Crystal, Space group, System, Functional, Remark, Substitutional energy [eV]
monoclinic Y₆AsSe₅, C2/m, "chlorine-on-selenium substitution (site 2 of 3), 1 in 15", PET-MAD-S 1.6 (machine-learned potential), -, 1.16
marrite (PbAgAsS₃), -, "phosphorus-on-sulfur substitution (3-fold site), 1 in 12", DFT-LDA, doubtful: it includes the strain energy of another functional's geometry, 1.52
rhombohedral Pb₃MgS₂Se₂, R3m, "germanium-on-lead substitution (next to 6 S), 1 in 12", optB88-vdW, doubtful: it includes the strain energy of another functional's geometry, 0.76
tetragonal CuNiTi₄, P4/mmm, "cobalt-on-nickel substitution, 1 in 4", hybrid DFT (HSE06), doubtful: it includes the strain energy of another functional's geometry, 0.47
trigonal NiPdK₂H₆, P-3m1, "iron-on-nickel substitution, 1 in 6", DFT (r2SCAN), -, 1.00
RuB, P-6m2, "In substituting for Ru, 1 in 18", hybrid DFT (HSE06), doubtful, 4.42
triclinic Al₃Ga₅P₅As₃, P1, "silicon-on-aluminum substitution (next to 1 As, 1 Ga and 2 P), 1 in 6", SevenNet-0+D3(BJ) (machine-learned potential), -, 0.36
orthorhombic AlGa₂Sb₃, Pmm2, "tin-on-gallium substitution (site 2 of 3), 1 in 8", MACE-MPA-0+D3(BJ) (machine-learned potential), -, 0.44